{"compound": "rhombohedral potassium cobalt bromide KCoBr3", "space_group": "R-3c", "method": "r2SCAN+rVV10 fit to orders", "magnon bandwidth by the fit to orders [meV]": 77, "Curie-Weiss temperature by the fit to orders [K]": -548, "magnon speed by the fit to orders [km/s]": 34.8}
{"compound": "tetragonal MnNaSbO4", "space_group": "P4/nmm", "method": "r2SCAN+U", "calculated least direct gap [eV]": 2.17}
{"compound": "orthorhombic MnCa2O3Br", "space_group": "Cmcm", "method": "PBE", "formation energy [eV per atom]": -2.4}
{"compound": "C15 CaNi2", "space_group": "Fd-3m", "method": "PBEsol", "logarithmic mean energy of the phonons that couple [meV]": 18.8, "product of λ and the phonons' mean square energy [meV²]": 82}
{"compound": "orthorhombic aluminum vanadium oxide AlVO4", "space_group": "C222_1", "method": "r2SCAN+U", "density [g/cm³]": 1.98, "energy above competing phases [meV/atom]": 40}
{"compound": "triclinic cobalt hafnium fluoride CoHfF6", "space_group": "P-1", "method": "r2SCAN+U", "volume [Å³ per atom]": 15}
{"compound": "MnHfF6", "space_group": "R-3", "method": "r2SCAN+U", "largest atomic moment [μB]": 4.28, "magnetisation [T]": 0.00, "lead of parallel spins over the best other order [meV per magnetic atom]": -1}
{"compound": "tetragonal SiB2P2", "space_group": "I-4", "method": "r2SCAN", "volume [Å³ per atom]": 13}
{"compound": "orthorhombic cesium potassium hydride CsK2H3", "space_group": "Immm", "method": "HSE06", "calculated band gap [eV]": 3.7}
{"compound": "monoclinic radium telluride RaTe2", "space_group": "C2/c", "method": "PBEsol", "volume [Å³ per atom]": 42}
{"compound": "orthorhombic LaYO6C2", "space_group": "Fmm2", "method": "HSE06", "volume [Å³ per atom]": 14}
{"compound": "rhombohedral manganese sulfide MnS3", "space_group": "R-3", "method": "PBE", "volume [Å³ per atom]": 19}
{"compound": "monoclinic CrO5S", "space_group": "Cm", "method": "r2SCAN+U", "largest atomic moment [μB]": 2.19, "magnetisation [T]": 0.00, "lead of parallel spins over the best other order [meV per magnetic atom]": -8}
{"compound": "LiZnSb", "space_group": "F-43m", "method": "HSE06", "calculated band gap [eV]": 1.4}
{"compound": "orthorhombic cesium europium indium telluride CsEuInTe3", "space_group": "Cmcm", "method": "PBE", "largest atomic moment [μB]": 6.81, "magnetisation [T]": 0.31, "size of the spin polarisation at Fermi level [%]": 83, "lead of parallel spins over the best other order [meV per magnetic atom]": 0.0}
{"compound": "Mg2ThBr6", "space_group": "P3m1", "method": "r2SCAN+rVV10", "density [g/cm³]": 5.02, "cohesive energy [eV/atom]": 3.79}
{"compound": "monoclinic rubidium chromium chloride RbCrCl3", "space_group": "C2/c", "method": "r2SCAN+rVV10", "volume [Å³ per atom]": 26}
{"compound": "trigonal manganese titanium telluride MnTi2Te6", "space_group": "P-3m1", "method": "r2SCAN+rVV10", "volume [Å³ per atom]": 27}
{"compound": "CrTaO4", "space_group": "Cmmm", "method": "r2SCAN+U+rVV10", "density [g/cm³]": 7.62, "energy above competing phases [meV/atom]": 24}
{"compound": "monoclinic cobalt manganese oxide CoMn3O8", "space_group": "Pm", "method": "r2SCAN+U", "magnetic moment [μB per atom]": 0.0}
{"compound": "hexagonal gold niobium sulfide AuNbS2", "space_group": "P-6m2", "method": "r2SCAN", "magnetic moment [μB per atom]": 0.0}
{"compound": "BaZrTe3", "space_group": "Pnma", "method": "r2SCAN+rVV10", "formation energy [eV per atom]": -1.4}
{"compound": "rhombohedral rubidium lutetium gold oxide RbLu3Au2O6", "space_group": "R-3m", "method": "HSE06", "calculated least direct gap [eV]": 3.60, "density [g/cm³]": 9.53}
{"compound": "Mn2TeO6", "space_group": "P42/mnm", "method": "r2SCAN", "volume [Å³ per atom]": 11}
{"compound": "CdSe", "space_group": "P63/mmc", "method": "r2SCAN+rVV10", "magnetic moment [μB per atom]": 0.0}
{"compound": "orthorhombic HfI2Br", "space_group": "Amm2", "method": "PBE0", "calculated band gap [eV]": 1.7}
{"compound": "rhombohedral lithium gold chloride LiAuCl2", "space_group": "R-3m", "method": "HSE06", "calculated least direct gap [eV]": 4.54}
{"compound": "cubic cobalt fluoride CoF2", "space_group": "Fm-3m", "method": "r2SCAN+U fit to orders", "magnon bandwidth by the fit to orders [meV]": 4, "Curie-Weiss temperature by the fit to orders [K]": -62, "mean-field Néel temperature by the fit to orders [K]": 17, "experiment": "CoF2 (rutile, P42/mnm): Curie-Weiss temperature = -50 K (Curie-Weiss fit above about 50 K)"}
{"compound": "hexagonal actinium fluoride AcF3", "space_group": "P6_3/mmc", "method": "r2SCAN+rVV10", "density [g/cm³]": 7.88, "energy above competing phases [meV/atom]": 13, "cohesive energy [eV/atom]": 6.24, "experiment": "AcF3 (P-3c1): density = 7.88 g/cm³ (printed as specific gravity)"}
{"compound": "BaCaGe", "space_group": "Pnma", "method": "PBE", "volume [Å³ per atom]": 34}
{"compound": "tetragonal thorium manganese copper germanide ThMnCuGe2", "space_group": "I-4m2", "method": "r2SCAN", "volume [Å³ per atom]": 18}
{"compound": "BiTh2ON", "space_group": "Cmme", "method": "r2SCAN+rVV10", "density [g/cm³]": 10.85, "energy above competing phases [meV/atom]": -86, "cohesive energy [eV/atom]": 7.00}